Calculations on Ga$_3$AlO$_6$ in Cm (+1.5% uniaxial strain along [001]) with SevenNet-0 (machine-learned potential) yield an energy relative to the unstrained cell of 1.511 meV/atom and a uniaxial stress, positive in tension of 3.067 GPa.